First-principles data

compound & case & functional & remark & lg(k/s⁻¹) at 25 °C, reactant already adsorbed & lg(k/s⁻¹) at 250 °C, reactant already adsorbed & lg(k/s⁻¹) at 600 °C, reactant already adsorbed \\
\hline
OH-covered SiO2 (101) surface (α-cristobalite model) with 4.9 (Si-O)3Si-OH groups per nm² & etch step (*O)SiF3 + HF(g) + NH3(g) → *OH + NH3(g) + SiF4(g) (HF breaking the last Si-O back bond, with NH3 as the proton's relay; once the site has reacted with 2 HF), 1.63 nm² cell & transition-state theory on rev-vdW-DF2//r²SCAN+rVV10 & r2SCAN+rVV10 missed its lab check on barriers; a higher saddle may lie on the way; a lower path may exist; the products lie above the transition state & -2.6 & 4.2 & 7.8 \\